Computed values

## beta-Si3N4 (P63/m), N on Si's site, charge +2, spin 1/2, about Cs symmetry, nucleus: N with 3 N at 1.33 to 1.35 Å, part of the defect, 2.58 Å from the atom with the most spin
r2SCAN on HSE06 geometries results
quadrupole coupling eQVzz/h of ¹⁴N: -1.33 MHz
net spin on the atom (in its Voronoi cell): -0.001 electrons